DFT results

- O2 on Ru(0001) at +2% strain, bare: BEEF-vdW (Quantum ESPRESSO) O2 dissociation barrier height 0.00 eV, reaction energy for dissociative O2 adsorption -5.26 eV, work function prior to adsorption of O2 5.03 eV